tetragonal GeCl$_{4}$ in I$\bar{4}$2m, No. 121, at 6 gigapascals by TASK -> m$_{e}$* 1.01 m₀
orthorhombic Sr$_{4}$Pd$_{8}$Bi$_{3}$Sb in Fmm2, No. 42 by r²SCAN -> maximum first-shell bond length around antimony 2.726 Å
TiWCo9Cu in R3m by GGA-PBEsol -> total magnetic moment per atom 0.7 μ_B/atom
monoclinic AuSi$_{4}$As$_{2}$ in C2/m, No. 12 by PET-OMat-S (machine-learned potential) -> average volume per atom 20 Å^3/atom
monoclinic HgGeSe in P2$_{1}$/m, No. 11 by GGA-PBEsol (remark: doubtful) -> length of lattice vector c 9.106 Å
cubic Ti$_{3}$Cu in Pm$\bar{3}$m, No. 221 by GGA-PBEsol -> formation enthalpy 0.0 eV per atom
Y4Rh3Pt in P4/mmm by PET-MAD-S 1.6 (machine-learned potential) -> K$_{0}$ 101 GPa
monoclinic ScAlTa$_{2}$O$_{8}$ in P2, No. 3 by HSE06+BSE -> lowest direct exciton binding energy 0.693 eV, lowest optically allowed excitonic transition energy 4.852 eV, R at 589 nm 14.66 %, real refractive index (589 nm) 2.241